| Compound | Symmetry | Method | Result |
|---|---|---|---|
| Cu3Ga4Ti | P4/mmm | GGA-PBEsol | average volume per atom 13.7 Å³/atom |
| CaAu2Si2 | I4/mmm | r²SCAN+rVV10 | D(E) averaged from about 0.2 eV below to about 0.2 eV above EF 0.256 states/eV per atom |